Crystal; Symmetry; Case; Method; Lowest ω_opt(Γ) (< 0 if imaginary) [cm⁻¹]
NiCoSi4; #123; -1.5% biaxial strain in the (001) plane; SevenNet-0 (machine-learned potential); 103.6
Bi2CuNi5; #38; -; MACE-MPA-0 (machine-learned potential); 69.57
SnSi3Ge4; #215; -; DFT (PBE); 74.64
NbKSe2; #194; -1% biaxial strain in the (0001) plane; PET-OMAD-S (machine-learned potential); 39.86